Lu2NbPO8 (P-42m) / r²SCAN+D3(BJ) (remark: doubtful: the cell and its end members may not have kept one structure) / mixing enthalpy with respect to P4/nbm LuPO₄ and P4/nbm LuNbO₄: 24.84 meV per atom